Simulation summary

## Zr6FeAl2 (space group P-62m)
r2SCAN meta-GGA results
largest site-resolved magnetic moment: 1.47 μ_B
spontaneous magnetization: 0.00 T
magnitude of the spin polarization at the Fermi level: 0.00 %
energy gain of the FM state over the most stable alternative spin configuration: -17 meV per magnetic atom

## Zn<sub>3</sub>Sn<sub>3</sub>P<sub>4</sub> (space group R3m)
r2SCAN+rVV10 results
crystal density: 5.37 g cm⁻³
ΔE vs. competing phases: 124 meV/atom
cohesive energy: 3.06 eV atom⁻¹
D(E<sub>F</sub>): 0.17 per eV per atom

## Fe5B3 (space group I4/mcm)
r2SCAN meta-GGA results
mean atomic volume: 9.0 Å³/atom

## Th<sub>2</sub>TcAuSnTe (space group R3m)
r2SCAN meta-GGA results
formation energy per atom: -0.62 eV atom⁻¹